{"compound": "CrCu4", "space_group": "I4/m, tetragonal", "method": "r²SCAN", "magnetization M [μB/atom]": 0.71}
{"compound": "Tl2SnH5F", "space_group": "I4mm, tetragonal", "method": "PBEsol", "electron band mass [m₀]": 0.41}
{"compound": "BeCuGaTe3", "space_group": "Cc", "method": "MACE-MPA-0+D3(BJ) (machine-learned potential)", "G_Hill [GPa]": 27.33, "VRH Young's modulus [GPa]": 71.09, "Hill-averaged Poisson ratio": 0.301, "longitudinal sound velocity vl (polycrystalline) [km s⁻¹]": 4.091, "isotropic aggregate VS [km s⁻¹]": 2.184, "Debye characteristic temperature from elastic data [K]": 247.2}
{"compound": "C2H4N2NiO4", "space_group": "P21/c", "method": "N12", "remark": "not the ground state", "magnetization M [μB/atom]": 0.15}